DD-PBE0 run on hydrogen interstitial (H_i) in a-In-Ga-Mg-O with In:Ga:Mg = 1:1:1, mean over sites (remark: a learned potential made the glass; not checked against measurements; leaves out levels buried in the valence band, so may be too shallow; some of its traps are shallow in r2SCAN, and may ionise in a larger cell) finished: E_KS − E_CBM of the filled defect level, charge -1, hydroxyl plus two trapped electrons = -2.36 eV